Calculations on the reaction SiH2SiH2* → 2 SiH2* on Ni-terminated δ-Ni2Si(100) (axes b < a < c) precovered with 2.9 PF3 per nm² (1.05 nm² cell) with r2SCAN+rVV10//rev-vdW-DF2 (remark: the same calculation in rev-vdW-DF2 missed its lab check on clean surfaces' barriers; the layer rearranges into a higher form than its reference, and a lower one may exist; an earlier saddle may be higher) yield an E$_{a}$ from the adsorbed reactant of 0.98 eV, an E$_{a}$,rev (from separately adsorbed products) of 0.89 eV and a ΔE$_{TS}$ relative to the clean surface (gas-phase reference for both) of 0.86 eV.
Calculations on CH$_{3}$CH$_{2}$I(a) → C$_{2}$H$_{5}$(a) + I(a) on Ru(0001) precovered with 1.3 1,5-COD/nm² (1.59 nm² cell, cod: 1,5-cyclooctadiene) with rev-vdW-DF2 (remark: this method missed its lab check on clean surfaces' barriers; the clean surface's cell may differ in width; further bonds break past the saddle) yield a ΔE$_{TS}$ relative to the clean surface (gas-phase reference for both) of 0.17 eV.
With LAK on r2SCAN geometries, we obtain for Zn$_{2}$SnO$_{4}$ (P$_{4122}$) with 12.5% Ta substitution for Sn (1.5×10²¹ cm⁻³) (periodic array of neutral dopants, at the undoped r2SCAN lattice, no spin-orbit coupling) (remark: the same calculation in HSE06 missed its lab check) a calculated change in the gap between the host-like VBM and CBM on doping of 0.156 eV.
Calculations on an O atom (bonded to 3 In and 1 Zn; 3.56 Å from the defect) at an O vacancy with one H 3.6 Å away (charge -1; as H on metal; the missing O was bonded to 2 In, 1 Ga and 1 Zn; the metals nearest to the vacant site are Zn at 1.8 Å, In at 1.8 Å, Zn at 2.5 Å, In at 2.7 Å and In at 3.5 Å) in amorphous In-Ga-Zn oxide (In:Ga:Zn = 4:1:1) with DFT-r2SCAN (remark: not checked against measurements; a learned potential made the glass; it may ionize in a larger cell; metals trap two of the electrons, and in HSE06 such forms are almost never as stable as charge +1; without the cell's charged background, about 0.2 eV higher per unit of positive charge; with the core hole its sign may differ) yield an O 1s BE shift (initial state only) vs. mean O BE of the defect-free film of 0.38 eV and an initial-state ΔBE(O 1s) vs. the same atom without the defect of 0.20 eV.
With r2SCAN on HSE06 geometries, we obtain for a complex of a molybdenum dopant on an indium site and an oxygen interstitial in bixbyite indium(III) oxide (charge 0, spin 1/2, on the In site with 6 O at a mean 2.19 Å, about C1 symmetry, nucleus: In with 6 O at 2.13 to 2.24 Å, 3.42 Å from the atom with the most spin) a ¹¹⁵In nuclear quadrupole coupling constant of 123 MHz and a Voronoi spin population of the atom of 0.009 electrons.
With LAK on r2SCAN geometries, we obtain for a Ga atom (bonded to 4 O; to 5 O without the defect; 2.44 Å from the defect) at an O vacancy (charge +2; the missing O was bonded to 2 Ga and 2 Zn; nearest metals Ga at 2.1 Å, Zn at 2.2 Å, Zn at 2.4 Å, Ga at 2.4 Å and Zn at 3.2 Å) in amorphous In-Ga-Zn oxide (In:Ga:Zn = 2:1:3) (remark: such values missed their lab check; a learned potential made the glass) a gallium-71 quadrupolar coupling C_Q of 30.4 MHz.
Calculations on the reaction Ru(dmbd)(CO)3(g) + Al(CH3)3(g) → RuAl(s) + 9/4 CHCCCH(g) + 3 CO(g) + 29/4 H2(g) (dmbd: 2,3-dimethylbutadiene) with ωB97M(2) with measured sublimation enthalpies and rev-vdW-DF2's formation energy of the solid (remark: the same calculation in ωB97M-V missed its lab check) yield a ΔH(298 K) of reaction of 12.38 eV.
Calculations on aqueous Ga-N scission with OH⁻ as the etching species (GaF$_{2}$(H$_{2}$O)-NHGa(OH)$_{2}$(H$_{2}$O) cluster for GaN) (3 further explicit waters, etchant at 1 mol/L, hydrolysis) with PBE0-D3(BJ)/SMD//B3LYP-D4 (remark: this method missed its lab check; includes the metal's uptake of water; the metal may hold too few waters; forms with a further bridge, which can be much lower, were left out) yield a Gibbs free energy of the reactant complex relative to the separated reactants at 25 °C of -51.6 kJ mol⁻¹, a Gibbs energy of the activated complex for gallium–nitrogen bond rupture minus that of the isolated reactants at 25 °C of -1.9 kJ mol⁻¹ and a Gibbs free energy change from the separated reactants to the product complex at 25 °C of -67.1 kJ mol⁻¹.
Calculations on the aqueous cleavage of the Si-B bond of SiF3-BH3⁻ (a cluster model of boron-doped silicon) by HF (3 further explicit waters, etchant at 1 mol/L, associative path) with r2SCAN-D4/SMD//B3LYP-D4 (remark: this method missed its lab check; in ωB97M-V/SMD it lies below a neighboring minimum, so is no barrier from that side) yield a relative Gibbs energy of TS1 (Si-F bond forming and H transfer, 25 °C, separated reactants taken as zero) of 70.1 kJ mol⁻¹.
With r2SCAN with a full core hole, we obtain for an O atom (neighbours Ga at 1.82 Å (which has 4 O), Zn at 1.91 Å (4 O), Zn at 1.97 Å (4 O)) in amorphous Ga-Zn oxide (Ga:Zn = 1:2) (defect-free, quenched sample 6, 1 eV broadening, energy scale calibrated to ZnO's measured peak) (remark: such values missed their lab check; a learned potential made the glass) an E$_{onset}$ (O K-edge, σ = 0.25 Mb) of 532.35 eV, a spectral centroid E$_{c}$ of the oxygen K-edge absorption in the range 528 to 548 eV of 538.55 eV, a photon energy of the 1st of 2 absorption maxima at the oxygen K edge of 535.7 eV and a position of the 2nd of 2 oxygen K-edge absorption peaks of 541.8 eV.
With rev-vdW-DF2, we obtain for the band of the O-H stretch of hydrogen-bonded OH bonded to Si (one mode per cell) at the reacting site before the step O-Hf(OMe)3* + H2S → O-Hf(OMe)2(SH)* + MeOH (earlier: Hf(OMe)4 monomer binds at O-H and loses OMe as MeOH) on low-cristobalite SiO$_{2}$(101) (single-silanol coverage: 4.9 nm⁻²) (1.6 nm² cell) (remark: not checked against measurements) an out-of-plane IR intensity per cell of 250 km/mol.
With r2SCAN with a full core hole, we obtain for an O atom (neighbours Ga at 1.79 Å (which has 4 O), Zn at 1.92 Å (5 O), In at 2.20 Å (6 O)) in a-In–Ga–Zn–O with cation ratio In:Ga:Zn = 5:1:3 (defect-free, quenched sample 5, 1 eV broadening, energy scale calibrated to ZnO's measured peak) (remark: such values missed their lab check; a learned potential made the glass) an E$_{onset}$ (O K-edge, σ = 0.25 Mb) of 531.94 eV, a spectral centroid E$_{c}$ of the oxygen K-edge absorption in the range 528 to 548 eV of 538.45 eV, a photon energy of the 1st of 2 absorption maxima at the oxygen K edge of 534.4 eV and a position of the 2nd of 2 oxygen K-edge absorption peaks of 538.9 eV.
Calculations on an O atom (bonded to 3 Ga; 2.90 Å from the defect) at an O vacancy holding one H (charge -1; as H on metal; the missing O was bonded to 3 Ga; nearest metals Ga at 1.7 Å, Ga at 1.9 Å, Ga at 2.1 Å, Ga at 3.1 Å and Ga at 3.3 Å) in amorphous Ga$_{2}$O$_{3}$ with LAK on r2SCAN geometries (remark: such values missed their lab check; a learned potential made the glass; metals trap two of the electrons; includes a lasting rearrangement of the glass) yield a ¹⁷O quadrupole coupling constant (C_Q) of 4.57 MHz.
Calculations on the reaction O-SiH(NMe2)2* + H2O → O-SiH(NMe2)(OH)* + HNMe2 (co-reactant's ligand exchange; following O-H* + SiH(NMe2)3 → O-SiH(NMe2)2* + HNMe2; the grafted Si is bonded to one O of the surface) on amorphous InGaZnO$_{4}$ with a surface OH density of 6.9 nm⁻² (1.16 nm² cell) with transition-state theory on HSE06-D3(BJ)//r2SCAN+rVV10 (remark: r2SCAN+rVV10 missed its lab check on barriers; a higher saddle may lie on the way; one patch of a glass that a learned potential made) yield a log10 surface reaction rate constant (s⁻¹, from the adsorbed state, 300 °C) of 5.4 and a log10 surface reaction rate constant (s⁻¹, from the adsorbed state, 400 °C) of 6.5.
With DFT-HSE06, we obtain for interstitial H next to interstitial H in θ-Al2O3 [C2/m] (charge -1, spin 1/2, about C1 symmetry, nucleus: O with 3 Al at 1.77 to 1.88 Å, 2.26 Å from the atom with the most spin) (remark: this charge is never the stable one) an isotropic hyperfine interaction with the oxygen-17 nucleus of -36.3 MHz, an electron–nuclear dipolar coupling constant T for ¹⁷O (A∥ = A$_{iso}$ + 2T) of -6.56 MHz, an electric quadrupole interaction constant eQV_zz/h of O-17 of 2.96 MHz, an asymmetry parameter η of 0.16, a Voronoi spin population of the atom of 0.037 electrons and a s-projected spin magnetization within the atom's PAW sphere of 0.004 electrons.
With r2SCAN on HSE06 geometries, we obtain for a complex of an arsenic dopant on a nitrogen site and a cadmium dopant on a gallium site in gallium(III) nitride (GaN) (charge 0, spin 1/2, about Cs symmetry, nucleus: Ga with 4 N at 1.91 to 1.97 Å, 3.31 Å from the atom with the most spin) an e²qQ/h for ⁶⁹Ga of -10.3 MHz and a Voronoi spin population of the atom of -0.001 electrons.